Formula & Symmetry & System & Method & Remark & Result \\
\hline
Sr2MgPb3 & Cm & - & DFT (r2SCAN) & - & average nearest-neighbor distance at the 4-coordinate Pb site 3.170 angstrom \\
NiTlSe & C2/m & - & OFR2 & - & density of states N(E) averaged over approximately E$_F$ ± 0.2 eV 0.301 states/eV per atom \\
K$_4$TlInCl$_6$ & C2/m & - & BLYP & - & theoretical minimum vertical band gap 3.594 eV \\
Ti$_2$Nb$_2$WRu$_3$ & I4mm & - & MS-PBEl & doubtful: it includes the strain energy of another functional's geometry & energy per atom referenced to the P4mm-ordered phase with 17% unlike pairs -19.18 meV per atom \\
CrFePt6 & P4/mmm & +1.6% (110) biaxial strain & v2-sregTM & - & density of states N(E) averaged over approximately E$_F$ ± 0.2 eV 1.077 states/eV per atom; spin polarization around the Fermi energy 28.37 %; maximum site-projected spin moment 3.363 Bohr magnetons \\
CdZr$_3$C$_2$ & P6$_3$/mmc & - & PET-OMat-S (machine-learned potential) & - & formation enthalpy -0.73 eV per atom \\
BaPdS$_2$ & Cmcm & -3% biaxial strain in the (001) plane, other dimensions held & DFT (r2SCAN) & - & CBM effective mass 0.54 m0 \\
C$_8$H$_{26}$Al$_2$N$_4$ & P$\bar{1}$ & - & PET-OMat-S+D3(BJ) (machine-learned potential) & - & volume per atom 8.2 A^3/atom \\
CaBaGeS4 & #11 & - & GW (G0W0@r2SCAN) & - & theoretical VBM–CBM gap 4.20 eV \\
AuIn3N4Sr4 & I4mm & +1.5% (001) biaxial strain & MACE-MPA-0 (machine-learned potential) & - & energy relative to the unstrained structure 2.892 meV per atom; direction-averaged in-plane stress σ$_{ip}$ (positive for tension) 1.454 GPa \\
Ti$_5$In$_4$ & I4/mmm & - & vdW-DF-C09 & - & density of states N(E) averaged over approximately E$_F$ ± 0.2 eV 0.767 states/eV per atom \\
MgPtSn & F$\bar{4}$3m & - & rVV10 & - & volume per atom 22.0 A^3/atom \\